Computed values

[PET-OMat-S (machine-learned potential)] Nb1 Ta1 Te8 V1 W1 [Cm, No. 8] (remark: doubtful: it includes the strain energy of another functional's geometry): enthalpy of mixing ΔH_mix from the Imm2 end members TaNb2WTe8 and TaV2WTe8 = -5.339 meV/atom